Computed values

BaCaMg (space group I4mm) by MS1 => average volume per atom 42.7 Å3/atom
In₂SiSTe₂ (space group P3m1) by DFT (r2SCAN) (remark: without LO-TO splitting) => highest phonon wavenumber at q = 0 (without LO–TO splitting) 276 cm^-1
Ni₃O₄ (space group Cmmm) by SevenNet-0 (machine-learned potential) (remark: not the ground state) => average volume per atom 10.3 Å3/atom
Mo₃N₂ (space group R3̄c) by PET-OMat-S (machine-learned potential) => average volume per atom 11.4 Å3/atom
Mo4CoSi (space group I422) by MACE-MPA-0 (machine-learned potential) => second-order elastic constant C44 97.13 GPa, ν_H 0.353, longitudinal sound speed in the polycrystalline material 6.536 km s⁻¹, v_t (polycrystal) 3.119 km s⁻¹, θ_D from elastic constants 432.2 K
Cs₂SnCl₄Br₂ (space group I4/mmm) by PET-MAD-S 1.6 (machine-learned potential) => bulk modulus B 12 GPa
Au₄Al₃ (space group Immm), constrained to the Pd₄Al₃ lattice by DFT-PBEsol => lowest zone-center optical phonon frequency (negative if imaginary) 51.88 cm^-1
LaFeGa₅ (space group P4/mmm) by GAM (remark: not the ground state; doubtful) => average volume per atom 18.9 Å3/atom
ordered Sb₂Se₂Te₀.₅S₀.₅ (space group P2/m) by r2SCAN+D3(BJ) => lowest zone-center optical phonon frequency (negative if imaginary) -26.40 cm^-1
C15 HfNi₂ by DFT (r2SCAN) (remark: doubtful) => electron-phonon coupling strength λ 0.544
MgHg2Zn3Te6 (space group P3m1), -1.2% uniaxial strain along [0001] by hybrid DFT (HSE06) => unit-cell edge length a 4.487 Å, length of lattice vector c 21.83 Å, calculated density 6.053 g/cc, average nearest-neighbour interatomic distance 2.707 Å, shortest Hg nearest-neighbour distance 2.794 Å, largest Hg–ligand distance in the first coordination shell 2.810 Å
monoclinic Ag₂CO₃, -0.75% (010) biaxial strain by DFT (r2SCAN) => E_strain 0.403 meV atom⁻¹, mean in-plane stress σ_∥ (positive = tensile) -0.690 GPa
MgAgInSn (space group P3m1) by SOGGA => formation enthalpy -0.04 eV per atom
Cs3H2F (space group Immm), +1.5% biaxial strain in the (001) plane by DFT (r2SCAN) => largest Cs–ligand distance in the first coordination shell 3.203 Å, ε_⊥ (normal to the (001) plane) -1.017 %
Te₄As₃PI₄ (space group P3m1), +1.6% uniaxial strain parallel to [11̄00] by r2SCAN+D3(BJ) => calculated E_g^dir 1.141 eV
K₃Ag₂AuCl₆ (space group C2/m) by hybrid DFT (HSE06) => average volume per atom 38.9 Å3/atom
Ca₂Pt₃Zn (space group R3̄m) by DFT-PBEsol => average volume per atom 18.0 Å3/atom
corundum V₂O₃, -3% (101̄0) biaxial strain by optB88-vdW+U => density of states within about 0.2 eV of the Fermi energy 0.213 states/eV per atom, spin polarization near the Fermi level 100 %, maximum atom-resolved spin moment 1.925 μB; vs experiment: unstrained V2O3 (R-3c): ordered moment 1.2 μB (for V)
La2Co2PbSi (space group P4mm) by r2SCAN+rVV10 => density of states within about 0.2 eV of the Fermi energy 0.510 states/eV per atom, spin polarization near the Fermi level -22.55 %, maximum atom-resolved spin moment 1.551 μB
CaZrP2 (space group R-3m) by PET-OMAD-S (machine-learned potential) (remark: without LO-TO splitting) => highest phonon wavenumber at q = 0 (without LO–TO splitting) 320 cm^-1
BSi₂As (space group I4̄2d) by DFT (LDA) => lowest zone-center optical phonon frequency (negative if imaginary) 146.1 cm^-1
AgCuAsO₄ (space group I4̄), +3% [100]/[001] shear strain by r2SCAN+D3(BJ) => maximum atom-resolved spin moment 0.655 μB, E_strain 0.828 meV atom⁻¹, tangential stress 0.672 GPa
TaNbIn (space group I4mm) by hybrid DFT (HSE06) => calculated electronic band gap 0.00 eV
CuAgSi₂N₂O₂ (space group Pm) by MACE-MPA-0 (machine-learned potential) => formation enthalpy -1.29 eV per atom